Calculated properties

harmonic transition-state theory on optB88-vdW//rev-vdW-DF2 run on (CH3)2NNH2* dissociation to N(CH3)2* + NH2* on β-Mo2N(001) (Mo/N termination) (remark: the same calculation in rev-vdW-DF2 missed its lab check on barriers) finished: log10 of the forward rate constant in s⁻¹ (200 °C) = 11.9, log10 of the forward rate constant in s⁻¹ (300 °C) = 12.2, log10 of the forward rate constant in s⁻¹ (400 °C) = 12.3, log10 of the backward rate constant in s⁻¹ (300 °C, per site at unit coverages) = -5.2, log10 of the reaction probability per collision from the gas (300 °C) = 0.0
harmonic transition-state theory on rev-vdW-DF2 run on SiHCH3(a) → SiCH3(a) + H(a) on the Mo(110) facet (remark: this method missed its lab check on barriers; the saddle is mainly another motion than the bond's breaking) finished: log10 of the forward rate constant in s⁻¹ (200 °C) = 10.1, log10 of the forward rate constant in s⁻¹ (300 °C) = 10.6, log10 of the forward rate constant in s⁻¹ (400 °C) = 10.9, log10 of the backward rate constant in s⁻¹ (300 °C, per site at unit coverages) = 7.2
harmonic transition-state theory on r2SCAN+rVV10//rev-vdW-DF2 run on the reaction CH2CHC* → CHCHC* + H* on Al-terminated Al3Ti(110) (remark: the same calculation in rev-vdW-DF2 missed its lab check on barriers) finished: log10 of the forward rate constant in s⁻¹ (200 °C) = 0.7, log10 of the forward rate constant in s⁻¹ (300 °C) = 3.0, log10 of the forward rate constant in s⁻¹ (400 °C) = 4.6, log10 of the backward rate constant in s⁻¹ (300 °C, per site at unit coverages) = 3.6
harmonic transition-state theory on optB88-vdW//rev-vdW-DF2 run on reaction Rh(EtCp)(CO)2* + O* → Rh(EtCp)(CO)* + CO2* on Rh(111) (remark: the same calculation in rev-vdW-DF2 missed its lab check on barriers) finished: log10 of the forward rate constant in s⁻¹ (200 °C, per site at unit coverages) = -1.0, log10 of the forward rate constant in s⁻¹ (300 °C, per site at unit coverages) = 1.4, log10 of the forward rate constant in s⁻¹ (400 °C, per site at unit coverages) = 3.1, log10 of the backward rate constant in s⁻¹ (300 °C, per site at unit coverages) = 2.3
harmonic transition-state theory on optB88-vdW//rev-vdW-DF2 run on the reaction SiClOC(CH3)(CHC(CH3)(O))* → SiOC(CH3)(CHC(CH3)(O))* + Cl* on Si-terminated CoSi2(111) (remark: the same calculation in rev-vdW-DF2 missed its lab check on barriers) finished: log10 of the forward rate constant in s⁻¹ (200 °C) = 2.0, log10 of the forward rate constant in s⁻¹ (300 °C) = 3.9, log10 of the forward rate constant in s⁻¹ (400 °C) = 5.2, log10 of the backward rate constant in s⁻¹ (300 °C, per site at unit coverages) = 7.5
harmonic transition-state theory on optB88-vdW//rev-vdW-DF2 run on the reaction cyclo[C(CHCH2)CHCHCHCH]* → cyclo[C(CHCH)CHCHCHCH]* + H* on Ru(0001) (remark: the same calculation in rev-vdW-DF2 missed its lab check on barriers) finished: log10 of the forward rate constant in s⁻¹ (200 °C) = 9.0, log10 of the forward rate constant in s⁻¹ (300 °C) = 9.7, log10 of the forward rate constant in s⁻¹ (400 °C) = 10.2, log10 of the backward rate constant in s⁻¹ (300 °C, per site at unit coverages) = 7.8
harmonic transition-state theory on RPBE//rev-vdW-DF2 run on the reaction Ti(N(CH3)2)4* → Ti(N(CH3)2)3* + N(CH3)2* on Si-terminated C54-TiSi2(111) (remark: the reactant is unbound in this method, so this means little) finished: log10 of the forward rate constant in s⁻¹ (200 °C) = 10.3, log10 of the forward rate constant in s⁻¹ (300 °C) = 10.7, log10 of the forward rate constant in s⁻¹ (400 °C) = 11.1
harmonic transition-state theory on optB88-vdW//rev-vdW-DF2 run on cleavage of adsorbed C2H6 into 2 surface-bound CH3 fragments on the Si-terminated (210) facet of HfSi (unit cell with b < c < a) (remark: the same calculation in rev-vdW-DF2 missed its lab check on barriers) finished: log10 of the forward rate constant in s⁻¹ (200 °C) = -14.3, log10 of the forward rate constant in s⁻¹ (300 °C) = -9.7, log10 of the forward rate constant in s⁻¹ (400 °C) = -6.4, log10 of the backward rate constant in s⁻¹ (300 °C, per site at unit coverages) = -2.3, log10 of the reaction probability per collision from the gas (300 °C) = -20.9
harmonic transition-state theory on r2SCAN+rVV10//rev-vdW-DF2 run on the reaction Rh(C2H5)F3* → Rh(C2H5)F2* + F* on Al/Rh-terminated RhAl(110) (remark: the same calculation in rev-vdW-DF2 missed its lab check on barriers) finished: log10 of the forward rate constant in s⁻¹ (200 °C) = 9.4, log10 of the forward rate constant in s⁻¹ (300 °C) = 10.2, log10 of the forward rate constant in s⁻¹ (400 °C) = 10.8, log10 of the backward rate constant in s⁻¹ (300 °C, per site at unit coverages) = 7.9
harmonic transition-state theory on optB88-vdW//rev-vdW-DF2 run on elementary step CH3N(CH2)CH3* → CH3N(CH)CH3* + H* at the Al/Co-terminated (110) surface of CoAl (remark: the same calculation in rev-vdW-DF2 missed its lab check on barriers) finished: log10 of the forward rate constant in s⁻¹ (200 °C) = 11.3, log10 of the forward rate constant in s⁻¹ (300 °C) = 11.7, log10 of the forward rate constant in s⁻¹ (400 °C) = 11.9, log10 of the backward rate constant in s⁻¹ (300 °C, per site at unit coverages) = 7.7
harmonic transition-state theory on rev-vdW-DF2 run on the reaction CHNH2* → NH2* + CH* on Ni(111) (remark: this method missed its lab check on barriers) finished: log10 of the forward rate constant in s⁻¹ (200 °C) = 5.4, log10 of the forward rate constant in s⁻¹ (300 °C) = 6.9, log10 of the forward rate constant in s⁻¹ (400 °C) = 7.9, log10 of the backward rate constant in s⁻¹ (300 °C, per site at unit coverages) = 2.2
harmonic transition-state theory on rev-vdW-DF2 run on elementary step CNH* → CN* + H* at the Ni/Si-terminated (111) surface of NiSi (remark: this method missed its lab check on barriers) finished: log10 of the forward rate constant in s⁻¹ (200 °C) = 2.3, log10 of the forward rate constant in s⁻¹ (300 °C) = 4.2, log10 of the forward rate constant in s⁻¹ (400 °C) = 5.5, log10 of the backward rate constant in s⁻¹ (300 °C, per site at unit coverages) = 1.2
harmonic transition-state theory on rev-vdW-DF2 run on the reaction Hf(NH2)Cl2* → Hf(NH2)Cl* + Cl* on Hf/N-terminated HfN(100) (remark: this method missed its lab check on barriers) finished: log10 of the forward rate constant in s⁻¹ (200 °C) = 9.2, log10 of the forward rate constant in s⁻¹ (300 °C) = 9.8, log10 of the forward rate constant in s⁻¹ (400 °C) = 10.2
harmonic transition-state theory on r2SCAN+rVV10//rev-vdW-DF2 run on dissociation of adsorbed SiF into adsorbed F and adsorbed Si on the Si-terminated NiSi2(111) surface (remark: the same calculation in rev-vdW-DF2 missed its lab check on barriers) finished: log10 of the forward rate constant in s⁻¹ (200 °C) = 6.8, log10 of the forward rate constant in s⁻¹ (300 °C) = 7.8, log10 of the forward rate constant in s⁻¹ (400 °C) = 8.5, log10 of the backward rate constant in s⁻¹ (300 °C, per site at unit coverages) = 2.4
harmonic transition-state theory on RPBE//rev-vdW-DF2 run on SiH2CH2CHCH2* → SiHCH2CHCH2* + H* step on the Si-terminated IrSi(011) slab (axes b < a < c) finished: log10 of the forward rate constant in s⁻¹ (200 °C) = 10.4, log10 of the forward rate constant in s⁻¹ (300 °C) = 10.9, log10 of the forward rate constant in s⁻¹ (400 °C) = 11.3, log10 of the backward rate constant in s⁻¹ (300 °C, per site at unit coverages) = 9.4
harmonic transition-state theory on RPBE//rev-vdW-DF2 run on the reaction CH3CCHC(CH3)O* → CH3CCHCCH3* + O* on Co/Si-terminated CoSi(100) finished: log10 of the forward rate constant in s⁻¹ (200 °C) = 8.3, log10 of the forward rate constant in s⁻¹ (300 °C) = 9.2, log10 of the forward rate constant in s⁻¹ (400 °C) = 9.8, log10 of the backward rate constant in s⁻¹ (300 °C, per site at unit coverages) = 8.4
harmonic transition-state theory on optB88-vdW//rev-vdW-DF2 run on CH2CO(a) → CH2C(a) + O(a) on the Cu(111) facet (remark: the same calculation in rev-vdW-DF2 missed its lab check on barriers) finished: log10 of the forward rate constant in s⁻¹ (200 °C) = -2.2, log10 of the forward rate constant in s⁻¹ (300 °C) = 0.2, log10 of the forward rate constant in s⁻¹ (400 °C) = 1.9, log10 of the backward rate constant in s⁻¹ (300 °C, per site at unit coverages) = 6.4, log10 of the reaction probability per collision from the gas (300 °C) = -12.1
harmonic transition-state theory on rev-vdW-DF2 run on decomposition of adsorbed cyclo[CH2CH2CH2CH2CH2] to adsorbed cyclo[CH2CH2CH2CH2CH] and adsorbed H on Si-terminated PtSi(011) (cell axes b < a < c) (remark: this method missed its lab check on barriers) finished: log10 of the forward rate constant in s⁻¹ (200 °C) = 1.3, log10 of the forward rate constant in s⁻¹ (300 °C) = 3.1, log10 of the forward rate constant in s⁻¹ (400 °C) = 4.4, log10 of the backward rate constant in s⁻¹ (300 °C, per site at unit coverages) = -5.9, log10 of the reaction probability per collision from the gas (300 °C) = -9.2
harmonic transition-state theory on rev-vdW-DF2 run on reaction MoO(OH)* → MoO* + OH* on Mo/Si-terminated tetragonal MoSi2(110) (remark: this method missed its lab check on barriers) finished: log10 of the forward rate constant in s⁻¹ (200 °C) = -5.6, log10 of the forward rate constant in s⁻¹ (300 °C) = -2.4, log10 of the forward rate constant in s⁻¹ (400 °C) = -0.1, log10 of the backward rate constant in s⁻¹ (300 °C, per site at unit coverages) = 8.8
harmonic transition-state theory on optB88-vdW//rev-vdW-DF2 run on dissociation of adsorbed PO into adsorbed O and P on Al-terminated θ-CuAl2(001) (remark: the same calculation in rev-vdW-DF2 missed its lab check on barriers; the surface itself rearranges) finished: log10 of the forward rate constant in s⁻¹ (200 °C) = 9.1, log10 of the forward rate constant in s⁻¹ (300 °C) = 9.8, log10 of the forward rate constant in s⁻¹ (400 °C) = 10.3, log10 of the backward rate constant in s⁻¹ (300 °C, per site at unit coverages) = -5.8
harmonic transition-state theory on r2SCAN+rVV10//rev-vdW-DF2 run on SiF3(a) → SiF2(a) + F(a) on the W(110) facet (remark: the same calculation in rev-vdW-DF2 missed its lab check on barriers) finished: log10 of the forward rate constant in s⁻¹ (200 °C) = 6.0, log10 of the forward rate constant in s⁻¹ (300 °C) = 7.2, log10 of the forward rate constant in s⁻¹ (400 °C) = 8.0, log10 of the backward rate constant in s⁻¹ (300 °C, per site at unit coverages) = 9.0
harmonic transition-state theory on optB88-vdW//rev-vdW-DF2 run on H atom transfer from adsorbed SiH2CH3 to the Si-terminated Mo3Si(110) surface, leaving SiHCH3* (remark: the same calculation in rev-vdW-DF2 missed its lab check on barriers) finished: log10 of the forward rate constant in s⁻¹ (200 °C) = 11.5, log10 of the forward rate constant in s⁻¹ (300 °C) = 11.8, log10 of the forward rate constant in s⁻¹ (400 °C) = 12.0
harmonic transition-state theory on optB88-vdW//rev-vdW-DF2 run on the reaction chain-C6* → CCCCC* + C* on Ir(111), chain-C6: a chain of bare carbon atoms (remark: the same calculation in rev-vdW-DF2 missed its lab check on barriers) finished: log10 of the forward rate constant in s⁻¹ (200 °C) = -2.4, log10 of the forward rate constant in s⁻¹ (300 °C) = 0.3, log10 of the forward rate constant in s⁻¹ (400 °C) = 2.3, log10 of the backward rate constant in s⁻¹ (300 °C, per site at unit coverages) = 0.6
harmonic transition-state theory on RPBE//rev-vdW-DF2 run on H atom transfer from adsorbed CH3C to the Al-terminated RuAl(100) surface, leaving CH2C* finished: log10 of the forward rate constant in s⁻¹ (200 °C) = 5.6, log10 of the forward rate constant in s⁻¹ (300 °C) = 6.9, log10 of the forward rate constant in s⁻¹ (400 °C) = 7.8, log10 of the backward rate constant in s⁻¹ (300 °C, per site at unit coverages) = 7.7